{"formula": "RhAl", "sg": "Pm-3m", "case": "Cl trapped at a vacancy of Rh, Cl next to 8 Al and 5 Rh", "xc": "r2SCAN", "ħω_min of the three Cl normal modes (frozen host) [meV]": 18, "Cl vibrational energy ħω (middle of three modes, frozen host lattice) [meV]": 19, "energy of the highest of the three local vibrational modes of Cl in a frozen host lattice [meV]": 19}